First-principles data

Crystal & Symmetry & Theory & Result \\
\hline
monoclinic FrLi$_3$Te$_2$ & No. 12 & r²SCAN + spin-orbit coupling & spin-orbit-induced spin splitting in the valence band 0.00 meV; k-linear spin-splitting coefficient of the valence band 0.00 eV Å; conduction-band spin splitting 0.00 meV; spin-splitting strength α in the conduction band 0.00 eV Å \\
hexagonal ScCu$_6$Ga$_4$ & No. 187 & DFT-r2SCAN & 4p-projected electron count per Ga site in the occupied bands 2.7; occupied Ga 4p band center relative to the Fermi level -3.48 eV \\